First-principles data

1. Ge diffusion along the (11-22)[1-100] symmetric tilt grain boundary in hcp Ru: PBEsol (remark: the same calculation in r2SCAN missed its lab check) energy of the substitutional Ge above the most stable state of Ge there 0.00 eV, energy of the pair of substitutional Ge and a vacancy on Ru sites above the most stable state of Ge there 2.04 eV